Simulation summary

## YCo2In (Pmma), neutral Y vacancy, Y-rich
r²SCAN results
unrelaxed defect formation energy: 2.86 eV
net magnetic moment change Δμ: 0.5 μ_B

## Ca2CuZn2P3 (P63/mmc), neutral Cu vacancy, Cu-rich
r²SCAN results
unrelaxed defect formation energy: 0.51 eV

## 1T-ZrTe2 (P-3m1), neutral Zr vacancy, Zr-rich
r2SCAN+rVV10 results
unrelaxed defect formation energy: 5.35 eV
net magnetic moment change Δμ: 0.0 μ_B

## monoclinic double perovskite Sr₂NiTeO₆, neutral Te vacancy, Te-rich
r2SCAN+U results
unrelaxed defect formation energy: 13.33 eV
net magnetic moment change Δμ: 0.0 μ_B

## Co₂AlSi₂ (No. 164), neutral Co vacancy, Co-rich
r²SCAN results
unrelaxed defect formation energy: 1.44 eV
net magnetic moment change Δμ: 0.0 μ_B

## rock-salt VN (Fm-3m), neutral N vacancy, N-rich
r²SCAN results
unrelaxed defect formation energy: 2.16 eV
net magnetic moment change Δμ: 1.3 μ_B

## Ni₇Pt (No. 225), neutral Ni vacancy, site 4a at 0 0 0, Ni-rich
r²SCAN results
unrelaxed defect formation energy: 1.41 eV
net magnetic moment change Δμ: -0.8 μ_B

## Y₁₀IrAl₃ (No. 194), neutral Al vacancy, Al-rich
r²SCAN results
unrelaxed defect formation energy: 2.29 eV

## Mg₂Rh₅AlB₂ (No. 127), neutral Mg vacancy, Mg-rich
r²SCAN results
unrelaxed defect formation energy: 3.22 eV
net magnetic moment change Δμ: 0.0 μ_B

## Sr2AgGe3 (Fmmm), neutral Sr vacancy, site 8f at 0.25 0.25 0.25, Sr-rich
r²SCAN results
unrelaxed defect formation energy: 3.19 eV
net magnetic moment change Δμ: 0.0 μ_B

## Zr₂InC MAX phase (No. 194), neutral In vacancy, In-rich
r²SCAN results
unrelaxed defect formation energy: 2.89 eV
net magnetic moment change Δμ: 0.0 μ_B

## RuIrO₄ (No. 65), neutral Ru vacancy, Ru-rich
r²SCAN results
unrelaxed defect formation energy: 6.02 eV
net magnetic moment change Δμ: 2.4 μ_B

## rhombohedral BaTiO3 (R3m), neutral O vacancy, O-rich
r²SCAN results
remark: may be in an excited spin state
unrelaxed defect formation energy: 6.42 eV

## AgZn₂AlTe₄ (No. 121), neutral Ag vacancy, Ag-rich
r2SCAN+rVV10 results
unrelaxed defect formation energy: 1.05 eV

## La₃CuGeS₇ (No. 173), neutral S vacancy, site 6c at 0.11 0.59 0.73, S-rich
r²SCAN results
unrelaxed defect formation energy: 2.70 eV
net magnetic moment change Δμ: 0.0 μ_B

## CaInIrO₆ (No. 163), neutral In vacancy, In-rich
r²SCAN results
unrelaxed defect formation energy: 7.79 eV
net magnetic moment change Δμ: -2.9 μ_B

## Ta₂NiS₅ (No. 63), neutral S vacancy, site 8f at 0 0.35 0.05, S-rich
r2SCAN+rVV10 results
unrelaxed defect formation energy: 3.49 eV

## Sc6FeTe2 (P-62m), neutral Te vacancy, Te-rich
r²SCAN results
unrelaxed defect formation energy: 4.41 eV
net magnetic moment change Δμ: -1.1 μ_B

## Mn₃Sn₂ (No. 62), neutral Mn vacancy, site 4c at 0.09 0.25 0.12, Mn-rich
r²SCAN results
unrelaxed defect formation energy: 0.39 eV
net magnetic moment change Δμ: -2.5 μ_B

## DyOs₂Si₂ (No. 139), neutral Dy vacancy, Dy-rich
r²SCAN results
unrelaxed defect formation energy: 5.27 eV
net magnetic moment change without the 4f contribution: 0.0 μ_B

## α-Ti (No. 194), neutral vacancy, Ti-rich
r²SCAN results
unrelaxed defect formation energy: 2.40 eV

## parsonsite (Pb₂UO₂(PO₄)₂), neutral U vacancy, U-rich
r²SCAN results
unrelaxed defect formation energy: 22.70 eV
net magnetic moment change Δμ: 2 μ_B

## Na₂PdS₂ (No. 36), neutral S vacancy, site 4a at 0 0.22 0.49, S-rich
r²SCAN results
unrelaxed defect formation energy: 2.75 eV
net magnetic moment change Δμ: 0.0 μ_B

## Zr₃Te (No. 82), neutral Te vacancy, Te-rich
r²SCAN results
unrelaxed defect formation energy: 4.43 eV
net magnetic moment change Δμ: 0.0 μ_B

## CaNi₂P₂ (No. 139), neutral Ni vacancy, Ni-rich
r²SCAN results
unrelaxed defect formation energy: 0.96 eV
net magnetic moment change Δμ: 0.0 μ_B

## Ni2Ge (Pnma), neutral Ni vacancy, site 4c at 0.17 0.25 0.56, Ni-rich
r²SCAN results
unrelaxed defect formation energy: 0.73 eV
net magnetic moment change Δμ: 0.0 μ_B

## UCrB₄ (No. 55), neutral U vacancy, U-rich
r²SCAN results
unrelaxed defect formation energy: 4.48 eV
net magnetic moment change Δμ: 0.6 μ_B

## ScCrC2 (P63/mmc), neutral C vacancy, C-rich
r²SCAN results
unrelaxed defect formation energy: 1.36 eV
net magnetic moment change Δμ: 1.2 μ_B

## Bi₂Cu₂O₂SeS (No. 99), neutral Bi vacancy, site 1a at 0 0 0, Bi-rich
r²SCAN results
unrelaxed defect formation energy: 3.21 eV

## beta′-MoO₃, neutral O vacancy, site 4e at 0.02 0.24 0.73, O-rich
r²SCAN results
unrelaxed defect formation energy: 5.24 eV
net magnetic moment change Δμ: 0.0 μ_B

## Zr3Zn3C (Fd-3m), neutral Zr vacancy, Zr-rich
r²SCAN results
unrelaxed defect formation energy: 3.93 eV
net magnetic moment change Δμ: 0.0 μ_B

## La₂ZrS₅ (No. 62), neutral La vacancy, La-rich
r²SCAN results
unrelaxed defect formation energy: 9.17 eV